{"compound": "MoH₂", "space_group": "No. 225", "method": "r²SCAN", "V/N [A^3/atom]": 7.1}
{"compound": "Pa₂Se", "space_group": "No. 129", "method": "r²SCAN", "remark": "the magnetic order is undecided", "total magnetic moment per atom [Bohr magnetons per atom]": 0.00}
{"compound": "perovskite InLaO₃", "method": "HSE06, on the structure from r2SCAN", "high-frequency dielectric constant (HSE06)": 4.22}
{"compound": "Ni₂SeO₃ClF", "space_group": "No. 19", "method": "r²SCAN", "density [g/cm³]": 4.67, "energy relative to competing phases [meV per atom]": 54, "cohesive energy (E_coh) [eV atom⁻¹]": 4.02}